First-principles data

## 3C-SiC (F-43m) with Bi on 6.25% of the C sites (3.0×10²¹ cm⁻³), periodic array of neutral dopants, at the undoped r2SCAN lattice, no spin-orbit coupling
r2SCAN meta-GGA results
remark: the same calculation in HSE06 missed its lab check
m*e,opt of the undoped host in the RBA at matched carrier density: 0.413 m_0
unscreened plasma energy of the undoped host in the rigid-band approximation at the same electron concentration: 3.18 eV

## *CH3CH(CH3)CH2C(CH3)CH3 → *CH3CH(CH3)CHC(CH3)CH3 + *H over Ru(0001)
r2SCAN+rVV10//rev-vdW-DF2 results
remark: not checked against measurements
ΔEr (each adsorbed species calculated separately): -0.66 eV

## gas-phase reaction ZnI2 → ZnI + I
PBE0-D3(BJ) results
ΔH_rxn at 298 K: 303.1 kJ mol⁻¹
ΔrS at 298 K, 1 bar: 136 J/(mol K)

## gas-phase ion-pair formation e⁻ + InMe(OEt) → In(OEt)⁺ + CH3⁻ + e⁻
CCSD(T)//ωB97X-D3(BJ) results
remark: not checked against measurements
0 K thermochemical threshold energy: 8.88 eV

## Cu(111) (clean surface), reaction [C4H9O3P]H* + MoCl5 → [C4H9O3P]MoCl4* + HCl at a full inhibitor layer of butylphosphonic acid (bound by BuPO3H2 → PC4H10O3* + ½ H2; 5.4 per nm²), cell footprint 1.48 nm²
optB88-vdW//r2SCAN+rVV10 results
remark: not checked against measurements; from a constrained structure, not a true saddle; the adsorbed precursor is ionized, so this holds only at about one per cell
activation barrier from the adsorbed state: 3.80 eV

## gaseous Cu(hfac)⁻, doublet, anion of: (hexafluoroacetylacetonato)copper
ωB97X-D3(BJ) results
Cu partial atomic charge (Hirshfeld): 0.35 e
Hirshfeld charge on the hexafluoroacetylacetonato ligand: -1.35 e
spin population (Hirshfeld) of the copper atom: 0.02
Hirshfeld spin population on the hexafluoroacetylacetonato ligand: 0.98

## the gas-phase dissociative ionization e⁻ + SiMe3(NHSiMe3) → SiMe3 + NHSiMe3⁺ (rearranged) + 2 e⁻
CCSD(T)//ωB97X-D3(BJ) results
remark: not checked against measurements
0 K thermochemical threshold energy: 10.69 eV

## a-InGaZnO4 at a low density of 5.53 g/cm³, O atom (bonded to 1 In, 1 Ga and 2 Zn; 3.31 Å from the defect) at interstitial H (charge -1; as a hydroxyl; nearest metals Ga at 2.6 Å, Ga at 2.7 Å, Zn at 2.8 Å, In at 2.9 Å and In at 3.0 Å)
LAK on r2SCAN geometries results
remark: such values missed their lab check; a learned potential made the glass; metals trap two of the electrons, and in HSE06 such forms are almost never as stable as charge +1; includes a lasting rearrangement of the glass
¹⁷O quadrupolar coupling constant C_Q: -2.96 MHz

## the reaction hfac* → CHC(CF3)O* + CF3CO* on Ir(211), hfac: hexafluoroacetylacetonate
RPBE//rev-vdW-DF2 results
ETS − EIS, with the adsorbed reactant as initial state: 0.59 eV

## amorphous Si2N2O surface terminated with 1.7 NH2, 3.4 OH and 3.4 NH groups per nm², reaction O-[C3H9Si]* + HfCl4 → O-HfCl3* + [C3H9Si]Cl at a full inhibitor layer of (dimethylamino)trimethylsilane (bound by SiMe3(NMe2) + H* → SiC3H9* + C2H7N; 2.5 per nm²), less one molecule per cell,, 10 Pa gas pressure, 1.18 nm² cell
transition-state theory on HSE06-D3(BJ)//r2SCAN+rVV10 results
remark: not checked against measurements; its edge-sharing tetrahedra may be unusually reactive; one patch of a glass that a learned potential made; the slab has a lower form; with estimated vibrations
log10 of the rate constant from the adsorbed state in s⁻¹ at 250 °C: -3.7

## α-cristobalite SiO2(101) terminated by 4.9 non-geminal single silanol groups per nm², reaction O-H* + BCl3 → O-BCl2* + HCl (first ligand exchange), cell cross-section 1.63 nm² parallel to the surface
HSE06-D3(BJ)//r2SCAN+rVV10 results
remark: not checked against measurements; other bonds change too
E_rxn (separated products vs. separated reactants): -0.68 eV
reaction energy to the adsorbed product state, referenced to the separated reactants, before desorption: -1.11 eV
energy of desorption of the gaseous product: 0.44 eV

## hexagonal GaN (layered, basal planes fixed flat) with 6.25% Zn cation-site occupancy and a compensating N-site vacancy fraction of 2.08%, fully relaxed Ga45Zn3N47 supercell, one special quasi-random structure
r2SCAN meta-GGA results
remark: the same calculation in HSE06 missed its lab check
calculated energy gap (counting any defect levels): 0.94 eV

## β-Si3N4(0001) with 6.0 NH2 and 6.0 NH per nm², reaction N-InMe2* + NH3 + NH3 → N-InMe(NH2)* + CH4 + NH3 (co-reactant's ligand exchange; following N-H* + InMe3 → N-InMe2* + CH4; the grafted In is bonded to one N and two NH2 of the surface), 1.50 nm² cell
RPBE//r2SCAN+rVV10 results
remark: not checked against measurements
ΔE_coads, both molecules before reaction, negative means bound: -0.16 eV
E_rxn (separated products vs. separated reactants): -0.54 eV
E(separated products, best site found) − E(separated reactants): -0.66 eV
reaction energy to the adsorbed product state, referenced to the separated reactants, before desorption: -0.61 eV
ΔE_des for release of both gas-phase products: 0.07 eV

## the aqueous cleavage of the Si-O bond of Si(OH)3-OSi(OH)3 (a cluster model of SiO2) by F⁻, 4 further explicit waters, etchant at 1 mol/L, associative path
ωB97M-V/SMD//B3LYP-D4 results
remark: this method missed its lab check; the change with temperature is unreliable
Gibbs free energy of activation ΔG‡ at 80 °C for the greatest climb from the reactants or any previously reached minimum: 59.0 kJ mol⁻¹
base-10 logarithm of the per-bond Eyring rate in s⁻¹ at 80 °C and an etchant concentration of 1 mol L⁻¹: 4.1

## amorphous In-Zn oxide (In:Zn = 1:1), Zn atom (neighbours O at 1.87, 1.90, 2.11 and 2.37 Å; nearest metal In at 3.15 Å; 1.92 Å from the defect) at an O vacancy (charge +1; the missing O was bonded to 1 In and 3 Zn; nearest metals In at 1.8 Å, Zn at 1.9 Å, Zn at 2.2 Å, Zn at 2.6 Å and Zn at 3.3 Å)
LAK on r2SCAN geometries results
remark: not checked against measurements; a learned potential made the glass; it may ionize in a larger cell; the isotropic part lacks core polarization; this form is never the stable one in HSE06
Fermi contact term a_iso for ⁶⁷Zn: 6.0 MHz
principal ⁶⁷Zn hyperfine coupling constant of smallest magnitude: 1.0 MHz
principal value of A(⁶⁷Zn) with the second-largest magnitude: 3.7 MHz
⁶⁷Zn hyperfine tensor eigenvalue of greatest magnitude: 13.5 MHz

## BN (space group F-43m), F on N's site, neutral
r2SCAN + T-matrix and Boltzmann transport results
remark: this method missed its lab check; rough, as a distortion around the defect is nearly unstable
critical defect concentration for a 10% drop in κL at 300 K: 4e+18 per cm³
critical defect concentration for a 50% drop in κL at 300 K: 6e+19 per cm³

## clean, atomically flat fcc Rh(331), 1×1 surface unit cell
r2SCAN + Boltzmann transport results
remark: this method missed its lab check
non-specularity 1 − p of electron scattering (0 if specular): 0.880
⟨Δρ·d⟩ per surface, average over current directions, thick film: 5.05 μΩ cm nm
excess resistivity × film thickness per surface, thick-film limit, for current flow along [1-10]: 3.52 μΩ cm nm
excess resistivity × film thickness per surface, thick-film limit, for current flow along [11-6]: 6.56 μΩ cm nm
1 - p, unrelaxed (0 for a specular surface): 0.845
resistivity increase due to surface scattering times film thickness, per surface, for thick films with specularity set to zero: 5.73 μΩ cm nm

## H2O/RhAl(110) with mixed Al/Rh termination
detailed balance with unit sticking on r2SCAN+rVV10//rev-vdW-DF2 results
remark: the same calculation in rev-vdW-DF2 missed its lab check on binding energies
log10 of the thermal desorption rate constant k_des in s⁻¹ at 200 °C: 9.4
log10 of the thermal desorption rate constant k_des in s⁻¹ at 300 °C: 10.3
log10 of the thermal desorption rate constant k_des in s⁻¹ at 400 °C: 10.9

## gas-phase dissociative electron attachment e⁻ + LaCl2(NHMe) → LaCl2 + NHMe⁻
CCSD(T)//ωB97X-D3(BJ) results
remark: not checked against measurements
0 K thermochemical threshold energy: 3.54 eV

## diamond-cubic Ge (space group Fd-3m), interstitial O, at the measured lattice, charge 0, C1 but nearly C2 symmetry, local vibrational mode: the highest of 2, an asymmetric Ge-O-Ge stretch
HSE06 hybrid DFT results
ω_harm (64-site cell, 1 k-point): 868 cm⁻¹

## gas-phase dissociative electron attachment e⁻ + Cu(acac)(C2H4) → Cu(C2H4)⁻ (as loosely held pieces) + acac, acac: acetylacetonato
PBE0-D3(BJ)//ωB97X-D3(BJ) results
remark: not checked against measurements
0 K thermochemical threshold energy: 3.68 eV

## SiH3–GeH3 + H2O (aqueous Si–Ge cleavage, SiGe cluster model), microsolvated by 3 additional waters, in pure water, direct adduct-free channel
PBE0-D3(BJ)/SMD//B3LYP-D4 results
remark: this method missed its lab check; in ωB97M-V/SMD it lies below a neighboring minimum, so is no barrier from that side
Gibbs free energy change from the isolated reactants to the second transition state (involving 2 H transfers) at 25 °C: 83.4 kJ mol⁻¹

## zinc-blende AlP (space group No. 216), Ge dopant on an Al site (GeAl), in the q = +1 charge state
DFT (PBEsol) results
on-site IFC of Ge (isotropic): 12.5 eV/Å²

## interstitial Al in OH-containing a-SiO2 at one OH group per six Si, EF halfway between the valence and conduction band edges
DD-PBE0 on r2SCAN geometries results
remark: not checked against measurements; the glass is a bond-switching model
energetically favoured charge state: 1 e